1. AlIn2ScN4 in P4mm, no. 99: PET-OMAD-S (machine-learned potential) (remark: without LO-TO splitting) maximum zone-center phonon frequency (no LO-TO splitting) 729 cm^-1
2. ordered Sn0.5Ge0.4Si0.1 in Cm, no. 8: PET-OMat-S (machine-learned potential) (remark: without LO-TO splitting) maximum zone-center phonon frequency (no LO-TO splitting) 339 cm^-1
3. Co2PtNi9 in P4/mmm: PET-OMat-S (machine-learned potential) (remark: without LO-TO splitting) maximum zone-center phonon frequency (no LO-TO splitting) 272 cm^-1
4. Co3SeSn2S in R3m: PET-OMat-S (machine-learned potential) (remark: without LO-TO splitting) maximum zone-center phonon frequency (no LO-TO splitting) 414 cm^-1
5. ordered Sn1.5Si0.5Pb in P3m1, no. 156: MACE-MPA-0 (machine-learned potential) (remark: without LO-TO splitting) maximum zone-center phonon frequency (no LO-TO splitting) 279 cm^-1
6. AuCu3-type In3Sc, -1.2% uniaxial strain parallel to [111]: PBEsol (remark: without LO-TO splitting) maximum zone-center phonon frequency (no LO-TO splitting) 196 cm^-1
7. La2NP in R-3m, no. 166, (0001) plane strained biaxially by +0.5%: PET-OMAD-S (machine-learned potential) (remark: without LO-TO splitting) maximum zone-center phonon frequency (no LO-TO splitting) 397 cm^-1
8. K2SbNbO6 in Pm, no. 6: PBEsol (remark: doubtful: it relaxed to a cell whose proportions differ from the given one's by over 8%; without LO-TO splitting) maximum zone-center phonon frequency (no LO-TO splitting) 794 cm^-1
9. GeHfO4 in P21, no. 4: SevenNet-0 (machine-learned potential) (remark: without LO-TO splitting) maximum zone-center phonon frequency (no LO-TO splitting) 1017 cm^-1
10. AlB2PAs2 in P3m1, no. 156: MACE-MPA-0 (machine-learned potential) (remark: without LO-TO splitting) maximum zone-center phonon frequency (no LO-TO splitting) 501 cm^-1
11. half-Heusler ScPdSb in F-43m: r2SCAN+rVV10 (remark: without LO-TO splitting) maximum zone-center phonon frequency (no LO-TO splitting) 218 cm^-1
12. CuMgP in Pnma, no. 62, (100) plane strained biaxially by -1%: SevenNet-l3i5 (machine-learned potential) (remark: without LO-TO splitting) maximum zone-center phonon frequency (no LO-TO splitting) 305 cm^-1